[r2SCAN+rVV10] GaRh3La2 in R-3m: calculated density = 9.67 g cm⁻³, E_hull (compound itself excluded from the hull) = -60 meV per atom, E_coh = 5.69 eV atom⁻¹, N(E_F) = 0.38 per eV per atom